monoclinic Sr2GaSn2 (C2/m, no. 12) by r²SCAN → plasma frequency 1.58 eV, rms Fermi velocity 3.58 ×10⁵ m/s, resistivity times mean free path 77.4 ×10⁻¹⁶ Ω m², lowest plasma frequency 1.25 eV, highest plasma frequency 1.92 eV, resistivity times mean free path along best axis 55.7 ×10⁻¹⁶ Ω m²
monoclinic CrIrO4 (P2/c, no. 13) by r2SCAN+U → net magnetic moment 0.2 μB/atom
hexagonal Sc10Ge3Sb3 (P-62m, no. 189) by r²SCAN → unscreened plasma energy of free electrons 2.16 eV, least unscreened plasma energy over polarisations 2.09 eV, lowest plasmon 15.62 eV, sunlight absorbed by an opaque piece 53 %, daylight through a 10 nm film 28 %, width of hyperbolic range 0.00 eV
rhombohedral K3Tl3SnBr8 (R-3m, no. 166) by r2SCAN+rVV10 → electron mass (in the ab plane) 0.84 m_e, electron mass (along c) 0.48 m_e